- reaction 3 Mo(PF3)6(g) + 1/3 Si3H8(g) → Mo3Si(s) + 18 PF3(g) + 4/3 H2(g): r2SCAN+rVV10//rev-vdW-DF2 (remark: this method missed its lab check, putting depositions too far uphill) electronic reaction energy 11.50 eV, reaction free energy with each gas at 1 bar (200 °C) -2.16 eV, reaction free energy with each gas at 1 bar (300 °C) -4.72 eV, reaction free energy with each gas at 1 bar (400 °C) -7.24 eV
- reactant complex of the gas-phase reaction CH3C(O)OH + SiH(NH2)3 → H2 + Si(NH2)3(OC(O)(CH3)), singlet; second reactant: a molecular model of a hydride on nitride; surface modeled: silicon nitride: ωB97X-D3(BJ) H-O distance (bond that the reaction breaks) 1.01 Å, H-O Mayer bond order (bond that the reaction breaks) 0.88, Si-H distance (bond that the reaction breaks) 1.49 Å, Si-H Mayer bond order (bond that the reaction breaks) 0.96, H-H distance (bond that the reaction forms) 3.17 Å, H-H Mayer bond order (bond that the reaction forms) 0.00